Crystal  System  Method  Remark  Result
protonolysis reaction Zn(C2H5)2(g) + HCl(g) → Zn(C2H5)Cl(g) + C2H6(g)  -  ωB97X-D3(BJ)  -  Zn-Cl distance (new bond in the first product) 2.11 Å; Zn-Cl Mayer bond order (new bond in the first product) 1.02; Hirshfeld charge on the Zn in the first product 0.50 e; H-C distance (new bond in the second product) 1.10 Å; H-C Mayer bond order (new bond in the second product) 0.98
gaseous ZnCl(OiPr)⁺  doublet, cation of: chloro(isopropoxo)zinc  ωB97X-D3(BJ)  the ion is at best metastable  Zn-Cl distance 2.045 Å; Zn-O distance 1.887 Å; Cl-Zn-O angle 179 degrees
association complex formed by MoCl4 and Zn(C2H5)2 in the gas phase before they exchange ligands to yield Mo(C2H5)Cl3 and Zn(C2H5)Cl  total spin 1  ωB97X-D3(BJ)  -  Zn-Cl distance (bond that the reaction forms) 2.69 Å; Zn-Cl Mayer bond order (bond that the reaction forms) 0.15
gaseous ZnClI⁺  doublet, cation of: chloroiodozinc  ωB97X-D3(BJ)  -  Zn-Cl distance 2.048 Å; Zn-I distance 2.535 Å; Cl-Zn-I angle 180 degrees
gaseous ZnCl(NC4H8)⁻  doublet, anion of: chloro(pyrrolidino)zinc  ωB97X-D3(BJ)  -  Zn-Cl distance 2.300 Å; Zn-N distance 1.925 Å; Cl-Zn-N angle 114 degrees
the gas-phase insertion ZnCl2 + SiF2 → Zn(SiClF2)Cl  -  ωB97X-D3(BJ)  -  Zn-Cl distance (reacting bond in the first reactant) 2.08 Å; Zn-Cl Mayer bond order (reacting bond in the first reactant) 1.10; Hirshfeld charge on the Zn in the first reactant 0.56 e
gaseous ZnCl(OCH2CF3)  -  PBE0-D3(BJ)  -  Zn-Cl distance (centre to ligand) 2.063 Å; Zn-O distance (centre to ligand) 1.774 Å; intrinsic atomic orbital charge on the central Zn 1.39 e; Bader charge on the central Zn 1.20 e
gaseous [ZnCl(NEt2)]2  -  PBE0-D3(BJ)  -  Zn-Cl distance (centre to ligand) 2.127 Å; Zn-N distance (centre to ligand) 2.016 Å; intrinsic atomic orbital charge on the central Zn 1.35 e; Bader charge on the central Zn 1.12 e; distance between the two central atoms 2.738 Å
gaseous [ZnClBr]2  -  PBE0-D3(BJ)  -  Zn-Cl distance (centre to ligand) 2.281 Å; Zn-Br distance (centre to ligand) 2.224 Å; intrinsic atomic orbital charge on the central Zn 1.33 e; Bader charge on the central Zn 1.09 e; distance between the two central atoms 3.112 Å